DFT results

GGA-PBEsol run on niobium vanadium nitride (NbVN₂) (P6̄, No. 174) (remark: doubtful) finished: phonon-induced electrical resistivity parallel to the basal plane at 300 K = 29.27 μΩ-cm, c-axis electron-phonon resistivity at 300 K = 39.57 μΩ-cm, electron-phonon interaction constant lambda = 0.095, electronic MFP λe (T = 300 K) = 19.39 nm
PET-MAD-S 1.6 (machine-learned potential) run on barium arsenide (BaAs₂) (C2/c, No. 15) (remark: doubtful: it relaxed to a cell whose proportions differ from the given one's by over 8%; without LO-TO splitting) finished: highest optical phonon frequency at Γ = 116 cm-1
GGA-PBEsol run on Zr₆C₂O (P3̄1m, No. 162) finished: V/N = 16.4 Å³ per atom
PET-OMat-S (machine-learned potential) run on intermetallic Ti₃Fe₂Ni (P4/mmm, No. 123) finished: V/N = 13.1 Å³ per atom
SCAN0 run on FrCsAt2 (P4/mmm), -0.8% biaxial strain in the (001) plane finished: calculated VBM–CBM gap = 4.53 eV
rVV10 run on titanium zirconium tin sulfide (TiZrSnS₆) (Cm, No. 8), -0.8% biaxial strain in the (001) plane (remark: without LO-TO splitting) finished: highest optical phonon frequency at Γ = 344 cm-1
PET-OMat-S (machine-learned potential) run on intermetallic Ag₂Tl (Cm, No. 8), on the lattice of Ag2Al (remark: without LO-TO splitting) finished: highest optical phonon frequency at Γ = 209 cm-1
GGA-PBEsol run on scandium aluminum nitride (ScAlN₂) (P4̄m2, No. 115) (remark: without LO-TO splitting) finished: highest optical phonon frequency at Γ = 653 cm-1
HSEsol run on Al3NiPt4 (I4/mmm) (remark: doubtful: the cell and its end members may not have kept one structure) finished: energy of mixing ΔE_mix (reference states: NiPt and AlPt, both in space group P4/mmm) = -86.61 meV/atom
HSEsol+SOC run on YAgGa (P-6m2) finished: density of states within about 0.4 eV of the Fermi energy = 0.364 states/eV per atom
HSE06 hybrid DFT run on Y2AsTe (R-3m) finished: calculated VBM–CBM gap = 0.00 eV
vdW-DF2 run on barium phosphide (Ba₅P₄) (Cmce, No. 64), -1.5% biaxial strain in the (001) plane finished: energy difference ΔE with respect to the unstrained lattice = 3.842 meV/atom, ⟨σ∥⟩ (tension positive) = -1.134 GPa